Computed values

BEEF-vdW run on intermetallic Mg7In in P-6m2, No. 187 finished: density of states within about 0.2 eV of the Fermi level = 0.416 states/eV per atom
hybrid DFT (HSE06) run on AlZn in I41/amd finished: density of states within about 0.2 eV of the Fermi level = 0.271 states/eV per atom, mean Fermi velocity = 16.78 10⁵ m/s
hybrid DFT (HSE06) run on intermetallic MgLaPt2Al2 in P-3m1, No. 164 finished: density of states within about 0.2 eV of the Fermi level = 0.492 states/eV per atom
optB88-vdW run on intermetallic AgPtCu in P4/nmm, No. 129, using the CoPtCu cell parameters finished: density of states within about 0.2 eV of the Fermi level = 0.339 states/eV per atom